We ran TASK on near-interfacial V_O defect with one S atom added, a-HfO₂ on a-SiO₂ (a-HfO₂ side of interface 1, d = 0.3 Å) (remark: one site in one model; shallow levels aren't counted; the passivant doesn't stay bonded at the defect; includes a wider rearrangement of the stack; a more oxidized form may be more stable; a charge that is stable in HSE06 wasn't tried in r2SCAN) and found that its stable defect charge at E_F − E_V = 0, with E_V that of a-HfO₂ is 6 e and its most stable charge state when E_F lies at the CBM of a-HfO₂ is -2 e.